* clean TiN(100), reaction [C2H6N]* + Ru(EtCp)(dmpd) → dmpd* + [C2H6N]Ru(EtCp) (Ru(EtCp)(dmpd) = (2,4-dimethylpentadienyl)(ethylcyclopentadienyl)ruthenium) at a full inhibitor layer of bis(dimethylamino)dimethylsilane (bound by SiMe2(NMe2)2 → SiC4H12N* + C2H6N*; 1.1 per nm²), 1.78 nm² surface unit cell: rev-vdW-DF2//r2SCAN+rVV10 (remark: not checked against measurements; a higher saddle may lie on the way; a structure isn't fully relaxed; from a constrained structure, not a true saddle; the true top may be higher) transition-state level, with the zero of energy at the separated reactants 3.34 eV
* V_O near the a-Al2O3/a-InGaZn4O7 interface, 6.7 Å into the amorphous InGaZn4O7 from interface 2, total charge +1, reaction: H in the O vacancy → the vacancy + H on a nearby anion: r2SCAN + harmonic transition-state theory (remark: one path at one site in one model; only H's modes are counted; no tunnelling; not checked against measurements) hydrogen-to-deuterium isotope effect on the forward reaction rate at 125 °C 1.8, hydrogen-to-deuterium isotope effect on the forward reaction rate at 400 °C 1.6
* CH2CHC* → CHCHC* + H* on the Si-terminated C54-TiSi2(111) surface: r2SCAN+rVV10//rev-vdW-DF2 (remark: the same calculation in rev-vdW-DF2 missed its lab check) Ea from the adsorbed reactant 0.94 eV
* clean GaN(10-10), C atom (in C5H7O2; bonded to O and 2 C; one of 2 alike) of reacted acetylacetone (enol) (split into C5H7O2 (on Ga) and H (on N)), adsorbate coverage of 1.01 per nm²: r2SCAN ΔSCF on r2SCAN+rVV10 geometries (remark: its lab check passed, but had no case like this; other products may be lower; less sure, as electrons probably drifted into a level that the hole pulls down) carbon 1s ionisation energy referred to the adsorbate-free surface's vacuum level after calibration against a single measured line 291.91 eV
* amorphous oxide with a metal composition of In:Ga:Zn = 2:1:1, O atom (bonded to 3 In and 1 Zn; 3.23 Å from the defect) at an O vacancy holding one H (charge +1; as H on metal; the missing O was bonded to 1 In and 2 Ga; nearest metals In at 1.9 Å, Ga at 2.4 Å, Ga at 2.7 Å, Zn at 3.2 Å and Zn at 3.3 Å): HSE06 on r2SCAN geometries (remark: such values missed their lab check; a learned potential made the glass) nuclear quadrupole coupling constant C_Q of ¹⁷O 1.46 MHz
* the aqueous cleavage of the Si-O bond of Si(OH)3-OSi(OH)3 (a cluster model of SiO2) by HF2⁻, 3 further explicit waters, etchant at 1 mol/L, associative path: r2SCAN-D4/SMD//B3LYP-D4 (remark: this method missed its lab check; the change with temperature is unreliable) log10 of the Eyring rate constant per bond (s⁻¹) at 80 °C and 1 M etchant 6.0
* zinc-blende GaAs [F-43m], Si on Ga's site next to a vacancy of As, net spin 0 μB at charge +2 and 1 μB at charge +1, in a metastable form at charge +2: DD-r2SCAN (remark: one charge is never the lowest (negative U); the pair isn't bound at some charges; such values missed their lab check) reorganization energy in charge state +2, from the optimized geometry of charge state +1 0.89 eV, reorganization energy in charge state +1, from the optimized geometry of charge state +2 0.35 eV
* alpha-quartz silica, substitutional Ge on the Si site paired with substitutional C on the O site, Q = 0, S = 1, ~C1: HSE06 spin population summed over all C atoms 1.73 electrons, spin population summed over all Ge atoms 0.04 electrons, spin population summed over all O atoms 0.19 electrons, spin population summed over all Si atoms 0.05 electrons
* GaN (P63mc) with Sn on 2.78% of the Ga sites (1.2×10²¹ cm⁻³), periodic array of neutral dopants, at the undoped r2SCAN lattice, no spin-orbit coupling: LAK on r2SCAN geometries (remark: not checked against measurements) εF − εc for the undoped host with a jellium background at matched electron concentration 1.304 eV
* diamond cubic Si [Fd-3m], interstitial Fe, charge +1, spin 3/2, about C3v symmetry, nucleus: Si with 4 Si at 2.33 to 2.39 Å and 1 Fe at 2.47 Å, 2.47 Å from the atom with the most spin: DD-PBE0 on HSE06 geometries ∫(ρ↑ − ρ↓) dV over the atom's Voronoi cell 0.029 electrons
* amorphous Ta2O5 surface with an OH density of 4.7 nm⁻², tetrakis(dimethylamido)hafnium adsorbed on a full inhibitor layer of butylphosphonic acid (bound by BuPO3H2 + OH* → PC4H10O3* + H2O; 4.7 per nm²), 1.27 nm² surface unit cell: transition-state theory on r2SCAN+rVV10 (remark: not checked against measurements; one patch of a glass that a learned potential made; the slab has a lower form; with estimated vibrations) log10 of the molecular desorption rate constant in s⁻¹ at 150 °C 11.8
* Cl substituting for Ti at the coincidence interface of C54 TiSi2(001) with Ru(0001), one solute atom per 0.79 nm², matched at 1:3 surface cells, rotated by 29.9°, Ru strained by 2% and 1.4%, with a the shortest axis and c the longest: RPBE (remark: the same calculation in r2SCAN missed its lab check; an idealized interface, with no sites tried inside the Ru; the conductor would break within itself first) effect of solute on work of separation, per solute atom, Rice-Wang (positive = cohesion-enhancing, negative = embrittling), TiSi2-side fracture surface carrying the solute -5.57 eV
* gaseous Ir(acac)(cod), name: (acetylacetonato)(1,5-cyclooctadiene)iridium: binary-encounter-Bethe (BEB) theory on Hartree-Fock orbitals with an ωB97M-V threshold (remark: not checked against measurements; Hartree-Fock's electronic state may differ from DFT's) peak value of the total electron ionisation cross-section Q_ion 39.8 Å², electron energy at the peak of the ionisation cross section 77 eV
* Ru at the Σ5 (310)[001] symmetric tilt grain boundary in fcc Cu, substituting for Cu, 4.95 solute atoms per nm²: LDA (remark: the functionals differ on the solute's moment) local magnetic moment on the Ru solute 0.00 Bohr magnetons
* CHNH* on Mo(321): optB88-vdW//rev-vdW-DF2 (remark: the same calculation in rev-vdW-DF2 missed its lab check) energy of formation from CH4(g), NH3(g) and H2(g) 0.08 eV
* gaseous RuCl3, 10 Pa in 100 Pa of N2: unimolecular rate theory on r2SCAN-D4//PBE0-D3(BJ) (remark: the same calculation in ωB97M-V missed its lab check on main-group rates; spin-orbit coupling is treated only roughly) log10 of the upper limit to the total single-step unimolecular decomposition rate in s⁻¹ at 100 °C -24.7, log10 of the upper limit to the total single-step unimolecular decomposition rate in s⁻¹ at 200 °C -16.9, log10 of the upper limit to the total single-step unimolecular decomposition rate in s⁻¹ at 300 °C -12.0, log10 of the upper limit to the total single-step unimolecular decomposition rate in s⁻¹ at 400 °C -8.5, temperature for an upper-limit total one-step unimolecular decomposition rate of 0.01 s⁻¹ 755 °C